HSE predicts that Sr_Hf-N_O in monoclinic HfO2 (charge +2, spin 1/2, on the O site with 3 Hf at a mean 2.08 Å, about C1 symmetry, nucleus: Hf with 7 O at 2.03 to 2.36 Å, 3.24 Å from the atom with the most spin) has a net spin on the atom (in its Voronoi cell) of 0.010 electrons, a net p spin on the atom (in its PAW sphere) of 0.001 electrons and a net d spin on the atom (in its PAW sphere) of 0.007 electrons.
PBEsol on HSE06 geometries predicts that Bi_Si-Au_Si in Si (charge -1, spin 1/2, about C1 symmetry, nucleus: Bi with 3 Si at 2.62 Å and 1 Au at 2.78 Å, part of the defect, 3.81 Å from the atom with the most spin) has a net spin on the atom (in its Voronoi cell) of 0.009 electrons.
PBEsol on HSE06 geometries gives P_Si-Cl_C in 4H-SiC (4H polytype, charge +1, spin 1/2, on the hexagonal site of C and the hexagonal site of Si, about Cs symmetry, nucleus: P with 3 C at 1.81 Å and 3 Si at 2.47 Å, part of the defect, 4.25 Å from the atom with the most spin) a net spin on the atom (in its Voronoi cell) of 0.000 electrons.